Computed values

## lanthanum copper silicide LaCu2Si2 (space group I4/mmm, No. 139), (100) slab, thickness t = 4.1 Å
DFT-PBEsol results
density of states within about 0.2 eV of the Fermi level: 0.411 states/eV per atom

## intermetallic Mg5In (space group P-62m, No. 189), (10-10) slab, thickness t = 19.2 Å
revPBE results
density of states within about 0.2 eV of the Fermi level: 0.413 states/eV per atom

## Zr2CS MAX phase, (11-20) slab, thickness t = 8.6 Å
r2SCAN+rVV10 results
density of states within about 0.2 eV of the Fermi level: 0.484 states/eV per atom

## LuNi2B2C (space group I4/mmm), (100) surface, 5.2 Å film
DFT-r2SCAN results
density of states within about 0.2 eV of the Fermi level: 0.549 states/eV per atom